Simulation summary

DFT-r2SCAN predicts that Zn4Sn3SiP8 (space group C2) (under biaxial strain of +1.2% in the (001) plane) has a calculated electronic band gap of 1.3 eV.
DFT-r2SCAN predicts that Yb2H3Br (space group P-3m1) (remark: 4f levels left out) has a harmonic mean of the directional hole effective masses of 0.240 m0, a Hill shear modulus of 38.15 GPa, a Young's modulus E in the Hill approximation of 92.60 GPa, an elastic stiffness constant C11 of 113.5 GPa and an elastic stiffness constant C12 of 35.84 GPa.
PET-OMat-S (machine-learned potential) predicts that Ti3IrN (space group Pm-3m) has a longitudinal wave velocity of the polycrystalline aggregate of 5.700 km/s, a transverse elastic wave velocity in the polycrystal of 2.599 km/s and a Debye temperature (elastic) of 365.0 K.
MACE-MPA-0 (machine-learned potential) gives CdSiO3 (space group R-3c) a Hill shear modulus of 107.0 GPa, a Young's modulus E in the Hill approximation of 276.2 GPa, a ν (Hill average) of 0.290, a longitudinal wave velocity of the polycrystalline aggregate of 7.422 km/s, a transverse elastic wave velocity in the polycrystal of 4.033 km/s and a Debye temperature (elastic) of 632.2 K.
DFT-r2SCAN predicts that Y2STeH2 (space group P-3m1) (using the La2STeH2 cell parameters) has a calculated electronic band gap of 2.1 eV.
PET-OMAD-S (machine-learned potential) gives B4Al2PSb5 (space group P3m1) a K0 of 82 GPa.
DFT-r2SCAN predicts that Ti3NbN2 (space group Imma) has a formation energy per atom of -1.4 eV/atom.
r²SCAN+rVV10 gives ordered ZrSe1.6Te0.4 (space group P3m1) (under biaxial strain of -3% in the (0001) plane) a V/N of 26 A^3/atom.
MACE-MPA-0 (machine-learned potential) predicts that Li2CdGeS3Te (space group Cm) has a K0 of 31 GPa.
DFT-r2SCAN gives W2Mo2CrN5 (space group P3m1) (+1.5% uniaxial strain along [0001], other dimensions held) a density of states N(E) averaged over approximately EF ± 0.2 eV of 0.672 states/eV per atom, a strain energy of 5.192 meV atom⁻¹ and a uniaxial stress (tension positive) of 11.19 GPa.
DD-RSH-CAM gives Cs4HClBr2 (space group P2/m) a calculated electronic band gap of 6.0 eV.
EAM (force field) gives half-Heusler TiNiPb a K0 of 86 GPa.
PET-OMat-S (machine-learned potential) gives Co3Pd (space group Pmmn) a Hill shear modulus of 75.00 GPa, a Young's modulus E in the Hill approximation of 192.4 GPa, a ν (Hill average) of 0.283, a longitudinal wave velocity of the polycrystalline aggregate of 5.038 km/s, a transverse elastic wave velocity in the polycrystal of 2.773 km/s and a Debye temperature (elastic) of 401.3 K.
r²SCAN+D3(BJ)-ATM predicts that V3Te (space group I-42m) has a density of states N(E) averaged over approximately EF ± 0.4 eV of 0.917 states/eV per atom.
DFT-PBEsol predicts that CaPbTi2O6 (space group P4mm) has a formation energy per atom of -2.8 eV/atom.
AK13 gives Cd3ZnS2Te2 (space group P3m1) a calculated lowest direct bandgap of 1.558 eV.
vdW-DF-C09 gives HgB4O7 (space group Cmcm) a calculated electronic band gap of 3.5 eV.
r²SCAN-L gives Fe2Co3Ga (space group Cmmm) (remark: doubtful: it includes the strain energy of another functional's geometry) a formation energy per atom of -0.2 eV/atom.
DFT-PBEsol gives Cs3LuF6 (space group Fm-3m) (remark: without LO-TO splitting) an ω_max(Γ) of 500 cm-1.
DFT-r2SCAN predicts that ZrCo5 (space group F-43m) (under uniaxial strain of -1.2% in the [111] direction) has a V/N of 13 A^3/atom.
MACE-MPA-0 (machine-learned potential) predicts that Cd2LuSbO6 (space group C2/m) has a Hill shear modulus of 65.13 GPa, a Young's modulus E in the Hill approximation of 170.2 GPa, a ν (Hill average) of 0.307, a longitudinal wave velocity of the polycrystalline aggregate of 5.449 km/s, a transverse elastic wave velocity in the polycrystal of 2.878 km/s and a Debye temperature (elastic) of 406.9 K.
r²SCAN+D3(BJ)-ATM gives C2Cl16Si6 (space group P-1) (external pressure of 4.5 GPa) (remark: doubtful) a harmonic mean of the directional hole effective masses of 2.404 m0.
DFT-PBEsol gives In4AlP3SbAs (space group Cm) (P1 order with 67% unlike pairs) a formation energy per atom of -0.2 eV/atom.
DFT-HSE06 gives IrPd (space group I41/amd) (on the lattice of IrNi) a K0 of 600 GPa.
r²SCAN+D3(BJ) predicts that C6F8O4 (space group P-1) (+3% axial strain along [100] at fixed cross-section) (remark: doubtful) has a conduction-band effective mass of 5.92 m0.
PBEsol+DMFT predicts that HfZrNb2Ga2 (space group P4/nmm) has a largest persistent d-electron local moment in the paramagnet of 0.127 μB, a largest instantaneous d-shell moment m_inst of 1.732 μB and a m*/m_band of 1.057.
MACE-MPA-0 (machine-learned potential) predicts that Mg4Sn2STe5 (space group P3m1) has a Hill shear modulus of 22.52 GPa, a Young's modulus E in the Hill approximation of 57.38 GPa, an elastic stiffness constant C11 of 69.64 GPa, an elastic stiffness constant C12 of 27.17 GPa, an elastic stiffness constant C13 of 29.04 GPa and an elastic stiffness constant C33 of 70.67 GPa.
revTPSS predicts that SnGaBO4 (space group Pnma) (remark: doubtful: it includes the strain energy of another functional's geometry) has a formation energy per atom of -1.9 eV/atom.
DFT-HSE06 predicts that BaSrY2O5 (space group P-1) (under biaxial strain of +0.75% in the (001) plane) has a calculated electronic band gap of 4.6 eV.
SCAN+rVV10 predicts that Cu2CoO3 (space group Pmmn) has a magnetic moment of 0.6 μB/atom.
DFT-PBEsol gives Ti8NiCd3 (space group P4/mmm) a lowest Γ-point phonon frequency excluding acoustic modes (imaginary reported as negative) of 44.10 cm-1.
DFT (LDA) predicts that Pb3STeSe (space group C2/m) (under biaxial strain of +2.4% in the (100) plane) (remark: doubtful: the gap is so narrow that the bands may be inverted) has a conduction-band effective mass of 0.13 m0.